Computed values

1. CoGe13Si17P [Pm]: r²SCAN number of electrons in occupied 3p states per Si atom 2.7, occupied Si 3p band centre relative to EF -3.96 eV, number of electrons in occupied 3p states per P atom 3.6, occupied P 3p band centre relative to EF -4.27 eV
2. Y6Ag5Au [Cmmm]: r²SCAN number of electrons in occupied 4d states per Y atom 2.1, occupied Y 4d band centre relative to EF -2.02 eV, number of electrons in occupied 4d states per Ag atom 9.7, occupied Ag 4d band centre relative to EF -5.24 eV, number of electrons in occupied 5d states per Au atom 9.6, occupied Au 5d band centre relative to EF -5.03 eV
3. PtPr [Pnma]: r²SCAN number of electrons in occupied 5d states per Pr atom 2.1, occupied Pr 5d band centre relative to EF -2.64 eV, number of electrons in occupied 5d states per Pt atom 9.0, occupied Pt 5d band centre relative to EF -3.26 eV
4. Al2Pt3Sr3 [Pnma]: r²SCAN number of electrons in occupied 5d states per Pt atom 9.3, occupied Pt 5d band centre relative to EF -3.16 eV, number of electrons in occupied 3p states per Al atom 2.4, occupied Al 3p band centre relative to EF -2.80 eV
5. CaGeF4 [Amm2]: r²SCAN number of electrons in occupied 4s states per Ge atom 1.8, mean energy of the filled germanium 4s states measured from the valence band edge -4.13 eV, number of electrons in occupied 4p states per Ge atom 0.9, mean energy of the filled germanium 4p states measured from the valence band edge -4.51 eV, number of electrons in occupied 2p states per F atom 5.7, mean energy of the filled fluorine 2p states measured from the valence band edge -3.96 eV
6. AlIn3Ti4 [P4/mmm]: r²SCAN number of electrons in occupied 3p states per Al atom 2.4, occupied Al 3p band centre relative to EF -2.87 eV
7. GaRh6Mo [P4/mmm]: r²SCAN number of electrons in occupied 4d states per Mo atom 5.0, occupied Mo 4d band centre relative to EF -3.40 eV, number of electrons in occupied 4d states per Rh atom 8.2, occupied Rh 4d band centre relative to EF -2.93 eV, number of electrons in occupied 4s states per Ga atom 1.2, occupied Ga 4s band centre relative to EF -6.94 eV
8. PtCa3Ba [I4mm]: r2SCAN+rVV10 number of electrons in occupied 5p states per Ba atom 6.0, occupied Ba 5p band centre relative to EF -14.21 eV, number of electrons in occupied 5d states per Pt atom 9.5, occupied Pt 5d band centre relative to EF -3.20 eV
9. PrAuSn [P63mc]: r²SCAN number of electrons in occupied 5d states per Pr atom 2.2, occupied Pr 5d band centre relative to EF -2.87 eV, number of electrons in occupied 5d states per Au atom 9.6, occupied Au 5d band centre relative to EF -5.28 eV, number of electrons in occupied 5s states per Sn atom 1.4, occupied Sn 5s band centre relative to EF -7.99 eV
10. Hf7Cu4S16 [R3m]: r²SCAN number of electrons in occupied 3d states per Cu atom 9.7, mean energy of the filled copper 3d states measured from the valence band edge -1.68 eV, number of electrons in occupied 5d states per Hf atom 2.6, number of electrons in occupied 3p states per S atom 4.7, mean energy of the filled sulfur 3p states measured from the valence band edge -3.31 eV
11. AlZn4Au3La2 [P-4m2]: r²SCAN number of electrons in occupied 3d states per Zn atom 10, occupied Zn 3d band centre relative to EF -7.48 eV, number of electrons in occupied 3p states per Al atom 2.9, occupied Al 3p band centre relative to EF -2.72 eV
12. C14H14Cl2CuN2O2 [P-1]: r2SCAN+rVV10 number of electrons in occupied 2p states per C atom 2.6, mean energy of the filled carbon 2p states measured from the valence band edge -5.55 eV, number of electrons in occupied 2p states per O atom 4.6, mean energy of the filled oxygen 2p states measured from the valence band edge -4.49 eV, number of electrons in occupied 3p states per Cl atom 5.7, mean energy of the filled chlorine 3p states measured from the valence band edge -1.64 eV
13. YNi5B2 [Immm]: r²SCAN number of electrons in occupied 4d states per Y atom 2.2, occupied Y 4d band centre relative to EF -3.08 eV, number of electrons in occupied 3d states per Ni atom 8.8, occupied Ni 3d band centre relative to EF -2.24 eV, number of electrons in occupied 2p states per B atom 2.7, occupied B 2p band centre relative to EF -4.17 eV
14. Co2S3O12 [R-3c]: r2SCAN+U number of electrons in occupied 3d states per Co atom 6.7, mean energy of the filled cobalt 3d states measured from the valence band edge -4.94 eV, number of electrons in occupied 3p states per S atom 1.2, mean energy of the filled sulfur 3p states measured from the valence band edge -6.38 eV, number of electrons in occupied 2p states per O atom 4.9, mean energy of the filled oxygen 2p states measured from the valence band edge -3.18 eV
15. CuLa2GeN [P21/m]: r²SCAN number of electrons in occupied 4s states per Ge atom 1.4, occupied Ge 4s band centre relative to EF -8.23 eV, number of electrons in occupied 4p states per Ge atom 3.3, occupied Ge 4p band centre relative to EF -1.77 eV, number of electrons in occupied 2p states per N atom 4.0, occupied N 2p band centre relative to EF -3.24 eV
16. AlZnBaGe2 [I-4m2]: r²SCAN number of electrons in occupied 5p states per Ba atom 6.0, occupied Ba 5p band centre relative to EF -13.75 eV, number of electrons in occupied 3d states per Zn atom 10, occupied Zn 3d band centre relative to EF -7.48 eV, number of electrons in occupied 3p states per Al atom 2.2, occupied Al 3p band centre relative to EF -4.57 eV
17. Sn3Ti2Hf3 [P63/mcm]: r²SCAN number of electrons in occupied 5d states per Hf atom 3.1, occupied Hf 5d band centre relative to EF -2.00 eV, number of electrons in occupied 3d states per Ti atom 3.0, occupied Ti 3d band centre relative to EF -1.37 eV, number of electrons in occupied 5s states per Sn atom 1.3, occupied Sn 5s band centre relative to EF -8.26 eV
18. Zn3CuTi4 [P4/mmm]: r²SCAN number of electrons in occupied 3d states per Ti atom 3.1, occupied Ti 3d band centre relative to EF -1.44 eV, number of electrons in occupied 3d states per Cu atom 9.7, occupied Cu 3d band centre relative to EF -3.27 eV, number of electrons in occupied 3d states per Zn atom 9.9, occupied Zn 3d band centre relative to EF -7.20 eV
19. C5H8Cu2N4 [Pna21]: r2SCAN+rVV10 number of electrons in occupied 1s states per H atom 0.5, mean energy of the filled hydrogen 1s states measured from the valence band edge -6.43 eV
20. C24H20Cl2CuN4O4 [P-1]: r2SCAN+rVV10 number of electrons in occupied 2p states per N atom 2.9, mean energy of the filled nitrogen 2p states measured from the valence band edge -6.17 eV, number of electrons in occupied 1s states per H atom 0.6, mean energy of the filled hydrogen 1s states measured from the valence band edge -6.39 eV, number of electrons in occupied 3d states per Cu atom 9.3, mean energy of the filled copper 3d states measured from the valence band edge -2.26 eV
21. Au2La5 [C2/c]: r²SCAN number of electrons in occupied 5d states per La atom 2.2, occupied La 5d band centre relative to EF -1.29 eV, number of electrons in occupied 4f states per La atom 0.1, occupied La 4f band centre relative to EF -1.42 eV, number of electrons in occupied 5d states per Au atom 9.4, occupied Au 5d band centre relative to EF -5.14 eV
22. Ag2Pd9Sb [P4/mmm]: r²SCAN number of electrons in occupied 4d states per Pd atom 9.4, occupied Pd 4d band centre relative to EF -2.45 eV, number of electrons in occupied 4d states per Ag atom 9.8, occupied Ag 4d band centre relative to EF -4.28 eV, number of electrons in occupied 5s states per Sb atom 1.6, occupied Sb 5s band centre relative to EF -10.00 eV
23. GaRhRuY2 [Imm2]: r²SCAN number of electrons in occupied 4s states per Ga atom 1.2, occupied Ga 4s band centre relative to EF -7.01 eV, number of electrons in occupied 4p states per Ga atom 2.1, occupied Ga 4p band centre relative to EF -3.00 eV
24. CsCeS2 [R-3m]: r2SCAN+rVV10 number of electrons in occupied 5p states per Cs atom 6.0, mean energy of the filled cesium 5p states measured from the valence band edge -9.64 eV, number of electrons in occupied 5d states per Ce atom 1.7, number of electrons in occupied 4f states per Ce atom 1.2, mean energy of the filled cerium 4f states measured from the valence band edge -0.31 eV, number of electrons in occupied 3p states per S atom 4.9